Computed values

Crystal	Symmetry	System	Method	Remark	Result
polar orthorhombic (Pca21) Hf0.5Zr0.5O2 with La on 6.25% of the cation sites and compensating vacancies on 1.56% of the O sites	-	(111) film, -3% biaxial strain, Hf15Zr15La2O63 SQS cell, single domain, axis 1 = long axis, axis 3 ∥ P (fluorite reference)	r2SCAN+rVV10	not checked against measurements	elastic constant C44 84 GPa; elastic constant C55 78 GPa; elastic constant C66 113 GPa
an isolated pair of neutral Ge and Nb atoms	-	lowest electronic state found, relative to the separate atoms	scalar-relativistic MP2	not checked against measurements	interaction energy (1.5 Å apart) 15.08 eV; interaction energy (1.6 Å apart) 8.792 eV; interaction energy (1.8 Å apart) 1.550 eV; interaction energy (2 Å apart) -1.820 eV; interaction energy (2.2 Å apart) -2.149 eV
MeCHO adsorbed on α-cristobalite SiO2(101) with 2.4 OSiMe3 and 2.4 OH per nm²	-	non-dissociative adsorption, θ = 0.61 nm⁻²	HSE06-D3//r2SCAN+rVV10	not checked against measurements; distant slab atoms move, so it may depend on the cell's size; one of several forms of this termination; at best metastable, as a reacted form is lower in r2SCAN+rVV10	adsorption energy (negative if bound) -0.67 eV
alpha-Al2O3	R-3c	interstitial Ta, charge +3, atom: Al with 3 O at 1.76 Å, 2.5 Å from the defect	r2SCAN ΔSCF	such values missed their lab check, which had only other elements	core-level Al 2p binding-energy shift (relative to the perfect crystal) -0.47 eV; initial-state part of the Al 2p shift (relative to the perfect crystal) 0.08 eV; final-state (screening) part of the Al 2p shift (relative to the perfect crystal) -0.55 eV
ordered In0.75Al0.25As	P-43m	oxygen incorporated on the arsenic sublattice (OAs), atomically ordered alloy	HSE06 hybrid DFT	spin-orbit coupling matters here, and is left out; this method missed its lab check	transition level above valence band (+1/-1) 0.79 eV; transition level below conduction band (+1/-1) 0.25 eV
N dopant at the O site of amorphous Ga-Zn-O with cation ratio Ga:Zn = 1:1	-	on a host O site, original nearest neighbours Ga (1.92 Å), Ga (1.96 Å), Zn (2.00 Å) and Zn (2.21 Å)	r2SCAN meta-GGA	a learned potential made the glass; not checked against measurements, and a related check on crystals missed; a single hole may be bound too weakly; one site in one model; the holes would rather be in the valence band	transition level below conduction band (+1/0) 1.86 eV; transition level above valence band (+1/0) -0.16 eV
bare Cu(111)	-	surface Cu atom (bonded to 9 Cu, and to S of the adsorbate; 0.1 Å above the adsorbate-free surface's top heavy atom; one of 2 alike) beside the adsorbed product of the step EtSH → SEt* + H* (EtSH dissociates at a bond to H), coverage 1.14 per nm²	PBEsol ΔSCF on r2SCAN+rVV10 geometries	its lab check passed, but had no case like this; the product may have lower forms	core-level Cu 2p3/2 binding energy (from the Fermi level, calibrated to one measured line) 932.74 eV; core-level Cu 2p3/2 binding-energy shift (relative to the substrate's own line) -0.07 eV
O(2×2)/Ru(0001) surface with hcp-site O at 1/4 ML coverage	-	surface Ru atom (bonded to O and 9 Ru, and to C of the adsorbate; 1.1 Å below the adsorbate-free surface's top heavy atom; one of 2 alike) beside intact adsorbed CH2, surface coverage 0.99 nm⁻²	r2SCAN on r2SCAN+rVV10 geometries	-	Bader charge of Ru (ground state) 0.34 e; Bader charge of Ru (with the core hole, counting its charge) 0.00 e
MoO(N(CH3)2) on the (111) surface of molybdenum	-	-	r2SCAN+rVV10//rev-vdW-DF2	the same calculation in rev-vdW-DF2 missed its lab check	formation energy (against Mo(s), CH4(g), NH3(g), H2O(g) and H2(g)) -1.08 eV
Pca21-phase ZrO2 doped with 6.25% La and 3.12% Ge (cation-site basis) and containing 1.56% compensating O vacancies (O-site basis)	-	all stresses relaxed to zero, one SQS model Zr29La2GeO63, homogeneous (not domain-wall) switching with polar and spacer layers swapped	r2SCAN+rVV10	this method missed its lab check; includes an atom's hop to another site; real films switch at far lower fields	intrinsic coercive field from the path's steepest slope (forward) 13.4 MV/cm; intrinsic coercive field from the path's steepest slope (backward) 6.6 MV/cm
interstitial C segregated to the CoAl(110)/3C-SiC(111) interface with Si termination of the SiC	-	one solute atom per 0.90 nm², with SiC strained 3.1% and -3.3% to fit a 8:11 surface-cell match at 12.4° rotation	RPBE	the same calculation in r2SCAN missed its lab check; an idealized interface, with no sites tried inside the SiC; the host has moments that may be an artifact; the interface was relaxed in a higher electronic state; its electronic state is unsure	Rice-Wang change in the work of separation per solute atom (negative if embrittling) (solute on the CoAl fracture surface) -0.48 eV
Zn(C2H5)Cl adsorbed on Ir(111)	-	-	detailed balance with unit sticking on optB88-vdW//rev-vdW-DF2	the same calculation in rev-vdW-DF2 missed its lab check on binding energies; a bond is so stretched that an adsorbate may be little more than its pieces; some starts fell apart, so it may be short-lived	log10 of the desorption rate constant in s⁻¹ (200 °C) -1.1; log10 of the desorption rate constant in s⁻¹ (300 °C) 1.8; log10 of the desorption rate constant in s⁻¹ (400 °C) 3.8